DFT results

| Formula | Symmetry | Case | Method | Remark | log10 of the vacancy concentration per host atom required to trap 50% of the Br at 100 °C | log10 of the vacancy concentration per host atom required to trap 50% of the Br at 400 °C | log10 of the vacancy concentration per host atom required to trap 50% of the Br at 800 °C |
|---|---|---|---|---|---|---|---|
| AlOs | Pm-3m, No. 221 | Br trapped at a vacancy of Os | r²SCAN | not checked against measurements; the small cell strains the interstitial, raising its energy | -83.7 | -46.8 | -29.8 |